{"compound": "orthorhombic TaNb3Ru4 intermetallic", "space_group": "Cmmm", "system": "(010) surface, 6.0 Å thick layer", "method": "DFT (PBE)", "surface energy per unit area [J/m²]": 2.92}